Calculated properties

We ran r2SCAN on a neutral vacant nitrogen site (site 1 of 4) in Ge3Si3N8 (Imm2) (28-atom cell, chemical potentials of the pure elements) and found that its defect formation enthalpy ΔH_f is 4.45 eV. When a neutral vacant sulfur site (site 1 of 3) in Mo2S3Se (Pmn2_1) (24-atom cell, chemical potentials of the pure elements) is calculated with MACE-MPA-0+D3(BJ) (machine-learned potential), the defect formation enthalpy ΔH_f is 3.17 eV.